First-principles data

reaction SiCH₃* + H* → CH₄* + Si* on Ni(111) / harmonic transition-state theory on optB88-vdW//rev-vdW-DF2 (remark: the same calculation in rev-vdW-DF2 missed its lab check on barriers) / log10 of the forward reaction rate per site in s⁻¹ at unit coverages and 200 °C -10.3 / log10 of the forward reaction rate per site in s⁻¹ at unit coverages and 300 °C -6.2 / log10 of the forward reaction rate per site in s⁻¹ at unit coverages and 400 °C -3.3 / log10 kb (s⁻¹ per site, unit coverages) at 300 °C -2.2
amorphous WO3 with 4.1 OH per nm² (a model of tungsten's native oxide), reaction O-H* + Ru(acac)3 → O-Ru(acac)2* + Hacac (Ru(acac)3 = tris(acetylacetonato)ruthenium), 1.46 nm² cell, gas at 10 Pa / transition-state theory on r2SCAN+rVV10 (remark: this method missed its lab check on sticking probabilities; a higher saddle may lie on the way; an unconfirmed saddle; one patch of a glass that a learned potential made) / Arrhenius activation energy for reaction from the adsorbed state (250 °C) 0.75 eV / log10 of the attempt frequency for reaction from the adsorbed state in s⁻¹ at 250 °C 12.2 / log10(k/s⁻¹) from the adsorbed state at 250 °C 5.0 / base-10 logarithm of the reactive sticking coefficient, 250 °C -1.5
a rearranged form of amorphous InGaZnO4 with OH, after replacing 3.4 OH per nm² by Cl, 1.16 nm² cell / r2SCAN+rVV10 (remark: a rebuilt layer, which a real surface needn't reach; one patch of a glass that a learned potential made) / Ev of the slab's upper half relative to E_vac -7.13 eV / conduction band minimum of the slab's upper half relative to vacuum -4.95 eV
non-crystalline La₂O₃ layer over a non-crystalline HfO₂ underlayer, model's 19 Hf atoms bonded to seven O in the amorphous HfO2 in a stack / PBEsol on HSE06 geometries (remark: atoms' shifts narrowly missed their lab check; one small model of the interface; the frozen core made Hf's shifts 21% too large in test molecules) / average initial-state Hf 4f core-level shift relative to the mean binding energy inside the amorphous HfO₂ 0.03 eV / min. initial-state Hf 4f CLS (vs. a-HfO₂ interior average) -0.45 eV / highest initial-state contribution to the hafnium 4f binding-energy shift relative to the mean line inside the a-HfO₂ 0.54 eV